formula  system  method  remark  result
Ir(111)-(2×2) with 0.25 ML of O in fcc sites  Si atom (bonded to 3 C and Cl) of intact adsorbed SiMe3Cl, at a coverage of 0.98/nm²  r²SCAN ΔSCF on r²SCAN+rVV10 geometries  not checked against measurements; at best metastable, as a reacted form is lower  Si 2p3/2 core-electron binding energy shift (ΔCEBE) from Si attached to 3 C and one Cl in an isolated Si(CH3)3Cl molecule after adding the work function of the surface without adsorbate -0.29 eV; initial-state part of the Si 2p3/2 shift (relative to Si bonded to 3 C and Cl in gaseous SiMe3Cl, after adding the adsorbate-free surface's work function) 1.43 eV; final-state (screening) part of the Si 2p3/2 shift (relative to Si bonded to 3 C and Cl in gaseous SiMe3Cl, after adding the adsorbate-free surface's work function) -1.72 eV
oxygen vacancy near the a-Al2O3/a-InGaZn4O7 interface  distance to interface 1 = 3.0 Å, in a-Al2O3, Al coordination number 3, EF − E_VBM(a-InGaZn4O7) = 0, μ from the O2 molecule  HSE06  one site in one model; includes a wider rearrangement of the stack; not converged with the cell's size; not checked against measurements  E_form(q = +1) 4.13 eV